{"compound": "rock-salt lanthanum antimonide(100) surface", "method": "DFT-PBEsol", "work function φ [eV]": 3.9}
{"compound": "Mn4FeGa(001) surface", "space_group": "C2/m", "method": "RPBE", "RPBE E_ads(N2, molecular) [eV]": -0.31}
{"compound": "MnPt5", "space_group": "Cmmm", "method": "DFT-r2SCAN", "modulus of elasticity in shear [GPa]": 85, "Young's modulus [GPa]": 228}
{"compound": "Sc2S3 (scandium(III) sulfide)", "space_group": "Fddd", "system": "Mg(Sc)", "method": "the study of a defect (r²SCAN, against HSE06's band edges, with one trapped carrier's self-interaction removed)", "impurity formation energy for a Fermi level at the center of the band gap [eV]": 0.62}
{"compound": "FeB", "space_group": "Cmcm", "system": "(111) surface", "method": "DFT-r2SCAN", "r2SCAN energy change on adsorption of H2 without dissociation [eV]": -0.09}
{"compound": "Ti3B3N", "space_group": "Cmcm", "method": "DFT-r2SCAN", "elongation ratio of the Wulff shape": 1.02, "flatness of the equilibrium crystal habit": 1.18, "fractional area of the dominant set of symmetry-equivalent faces on the Wulff polyhedron [%]": 55, "weighted surface energy of the Wulff shape [J/m2]": 2.46, "formation energy of a 5 nm nanoparticle [eV/atom]": -1.098, "Wulff shape sphericity Ψ": 0.876}
{"compound": "NaMgSb", "space_group": "P4/nmm", "method": "DFT-r2SCAN", "formation enthalpy [eV/atom]": -0.7}
{"compound": "Pd2In", "space_group": "Pnma", "method": "DFT-PBEsol", "K0 [GPa]": 158}